Calculated properties

Calculations on an Al dopant on a Zn site (AlZn) in ordered Mg0.5Zn0.5O (Pmma, orthorhombic) (site fraction 1/8) with PBE+D3(BJ) yield a unit-cell parameter a of 4.316 angstrom, a lattice parameter b of 3.499 angstrom, a lattice constant c of 5.986 angstrom, an average distance from the dopant site to its 5 nearest neighbors of 1.893 angstrom and a per-atom volume change ΔV/V_0 of -0.045 %. With PBE+D3(BJ), we obtain for a neutral Sn antisite on the Ti site (SnTi) in SnTiSe4 (P-3m1, trigonal) (24-site supercell) an avg. 1NN radial relaxation around the defect (+ outward, − inward) of 0.122 angstrom and a largest displacement of a host atom of 0.126 angstrom. With HSE06 hybrid DFT, we obtain for a two-dimensional crystal of AlS an EA of 3.7 eV. Calculations on PtS2 (P-3m1, trigonal) with DFT (PBE) (remark: doubtful: it includes the strain energy of another functional's geometry) yield a heat of formation of -0.3 eV/atom. In experiments on PtS2 (P-3m1), the formation enthalpy is -109.16 kJ/mol (298 K). With RPBE, we obtain for a (100) film of Ni2GeSi (about 9 Å thick) a work function of 4.5 eV. Calculations on WTaGeSi3(0 1 0) surface (Amm2, orthorhombic) (t_film = 6.9 Å) with DFT (PBEsol) yield a work function of 4.3 eV. Calculations on Pt2HfSeS4Te (Cm, monoclinic) with PBE+D3(BJ) yield a calculated E_gap of 0.0 eV. With r²SCAN+D3(BJ), we obtain for an As dopant on a Te site (AsTe) (6-fold site) in a sheet of Sb2Te3 (16.7% As-doped, at an in-plane biaxial strain of -2%) a work function of 5.0 eV. Calculations on YLaO3(11-20) surface (P3m1, trigonal) (t_film = 5.7 Å) with HSE06@PBE yield a VBM depth below vacuum of 5.0 eV. With DFT (PBEsol), we obtain for a (10-11)-cut slab of Sb (ca. 11 Å thick, outermost antimony exchanged for tin) (remark: doubtful: the cells may differ in a second way, such as a distortion that only some of them made, so their differences needn't come from the stated change) a work function of 4.2 eV. With SevenNet-l3i5 (machine-learned potential), we obtain for an In dopant on a Ti site (InTi) (site 2 of 3) in TiSiC2 (P3m1, trigonal) (site fraction 1/9) a ΔE_sub of 2.3 eV. Calculations on the (11-20) surface of Si2CGe (R3m) (3.4 Å film) with DFT (PBE) yield a calculated E_gap of 0.6 eV. Calculations on a neutral As antisite on the Al site (AsAl) (site 2 of 2) in ordered Ga0.25Al0.75Sb0.5As0.5 (Amm2, orthorhombic) (supercell size: 32 atoms, reference: pure elements) with DFT (PBE) (remark: doubtful: it includes the strain energy of another functional's geometry) yield a formation energy E_f of 1.8 eV. Calculations on V2TaMoO8 (Cm, monoclinic) with AM05+U yield a highest spin magnetic moment among all atomic sites of 1.863 Bohr magnetons. Calculations on ordered In0.5Sc0.5N(11-20) surface (P3m1, trigonal) (t_film = 3.5 Å) with DFT (PBE) (remark: doubtful: it includes the strain energy of another functional's geometry) yield a γ_surf of 1.4 J/m². With rev-vdW-DF2, we obtain for a neutral vacant Pb site (VPb) in ZnPbS2 (P63mc, hexagonal) (32-site supercell) (remark: doubtful) a net spin magnetization integrated over the cell of 0.179 Bohr magnetons and a highest spin magnetic moment among all atomic sites of 0.017 Bohr magnetons. With DFT (PBEsol), we obtain for ordered InP0.8Sb0.2(1 0 0) surface (I-4m2, tetragonal) (t_film = 8.5 Å) a VBM depth below vacuum of 4.7 eV. With DFT (PBEsol), we obtain for neutral O at an interstitial site (O_{i}) in Zn3CdMg2Te6 (P3m1, trigonal) (36-site supercell) a calculated E_LUMO − E_HOMO of 0.000 eV. With r2SCAN meta-GGA, we obtain for a Mg dopant on an Ag site (MgAg) (site 3 of 8) in Sn3Ag12Sb (Pmm2, orthorhombic) (8.33% Mg substitution) a unit-cell parameter a of 4.799 angstrom, a lattice parameter b of 6.009 angstrom, a lattice constant c of 10.61 angstrom, an average distance from the dopant site to its 12 nearest neighbors of 3.002 angstrom and a per-atom volume change ΔV/V_0 of 0.736 %. Calculations on Zn3STe2 (I-4m2, tetragonal) with DFT (PBEsol) yield a calculated lowest direct bandgap of 0.890 eV. Calculations on ordered W0.25Mo0.75Te1.5S0.5 (Pm, monoclinic) with HSE06@PBE yield a calculated E_gap of 1.1 eV. Calculations on the (010) surface of Ge3SSeTe (Cm) (6.0 Å film) with HSE06@PBE yield a calculated lowest direct bandgap of 1.279 eV. With HSE06@PBE, we obtain for a (1 1 0) slab of diamond (C) (6.3 Å film with H-terminated surfaces) a VBM depth below vacuum of 3.9 eV. Calculations on a sheet of CuSnO2 (P4mm) (1 layer) with PBE+D3(BJ) (remark: doubtful) yield a cleavage energy E_cl of 0.4 J/m².